Crystal  Space group  System  Functional  Remark  Result
HfO2  Pca21  W on Hf's site, charge -2, spin 1, about C1 symmetry, nucleus: W with 6 O at 2.09 to 2.32 Å and 1 Hf at 2.88 Å, part of the defect and with the most spin  HSE06  transition-metal guests' couplings missed their lab check; this charge is never the stable one; much of the isotropic part may be the PAW potential's error; the PAW potential made test molecules' isotropic parts too large; the electron may be partly the host's own; the orbital term is left out, and may be large; the isotropic part lacks core polarization; in a test radical the isotropic part was over 25% off the all-electron value  principal ¹⁸³W hyperfine value (smallest in size) -134 MHz; principal ¹⁸³W hyperfine value (middle in size) -150 MHz; principal ¹⁸³W hyperfine value (largest in size) -161 MHz
wurtzite gallium mononitride  -  B_{Ga}-Sn_{Ga} pair, charge state +1  r2SCAN  -  Bader charge of N (one atom 3.5 Å from the defect's centre) -1.59 e; Bader charge of Ga (mean over 4 atoms 4.1 Å from the defect's centre) 1.61 e; Bader charge of Ga (one atom 4.6 Å from the defect's centre) 1.61 e
freestanding (101)-oriented tetragonal ZrO2 (P42/nmc) thin film with a thickness of 6 cation layers  -  indexed on a 3.6 × 3.6 × 5.2 Å cell, with 2 H2O taken up on each face, doped with 1 Si for Zr per 45 Å² cell, dopants in the second cation layer  PBEsol on r2SCAN+rVV10 geometries  the same calculation in r2SCAN+rVV10 missed its lab check  segregation energy from the film's middle (negative if favorable) -0.600 eV per Si
zincblende gallium monoarsenide  F-43m, cubic  point defect Cr_{Ga}, charge -1, spin 2, about Cs symmetry, nucleus: Ga with 4 As at 2.43 to 2.47 Å, 3.99 Å from the atom with the most spin, mean of 2 alike  HSE06  the isotropic part lacks core polarization  isotropic ⁶⁹Ga hyperfine coupling a 27.8 MHz; axial ⁶⁹Ga hyperfine coupling b (A∥ = a + 2b) 0.64 MHz